Ca8Rh in No. 225 | DFT-r2SCAN (remark: doubtful) | average DOS within approximately ±0.2 eV of the Fermi level 0.740 states/eV per atom
fcc Fe | PBEsol+DMFT | maximum long-time d-shell magnetic moment in the paramagnetic phase 1.636 Bohr magnetons | maximum instantaneous local moment of a d shell 2.351 Bohr magnetons